We ran PBEsol on HSE06 geometries on La on Zr's site next to La on Zr's site in monoclinic ZrO2 [P21/c] (charge -1, spin 1/2, about C1 symmetry, nucleus: Zr with 7 O at 2.07 to 2.20 Å, 2.18 Å from the atom with the most spin) (remark: this charge is never the stable one; the sign means little, as η is near 1) and found that its CQ(⁹¹Zr) is -24.8 MHz.